r2SCAN meta-GGA run on ZrOsBe4(111) surface (F-43m) finished: surface energy = 2.4 J/m2
r²SCAN+rVV10 run on MoO2(NO3)2 (P21/c) finished: shear modulus = 6 GPa, Young's modulus = 15 GPa
TASK run on MgRu15C64O64 (C2/m) finished: computed band gap = 1.5 eV
r2SCAN meta-GGA run on MAB phase manganese aluminum boride (Cmmm) finished: bulk modulus = 138 GPa
r²SCAN+U+rVV10 run on Cu5FeO8 (F-43m) finished: density = 5.95 g/cm³, energy above competing phases = 82 meV/atom
r²SCAN+rVV10 run on NaGaGeS4 (I-4) finished: energy of formation = -0.8 eV/atom
r2SCAN meta-GGA run on Mg2Ni4C(101) surface (I4_1/amd), spin-unpolarized finished: surface energy = 1.7 J/m2
the study of adsorption in HSE06+D4 (starting from r²SCAN's structures) run on GeSi7(100) surface (P-43m) finished: adsorption energy of CO by HSE06+D4 = -1.08 eV
r²SCAN+rVV10 run on Ga4GeSb2Te (I-4) finished: volume = 27 Å³/atom
r2SCAN meta-GGA run on Hf14ZrReO32 (P1) finished: energy of formation = -3.6 eV/atom
HSE06 hybrid DFT run on HfTiInN (P-3m1) finished: computed band gap = 0.0 eV
r2SCAN meta-GGA run on orthorhombic MgGeN2 (Pna21), neutral Mg vacancy, Mg-rich finished: defect formation energy = 7.0 eV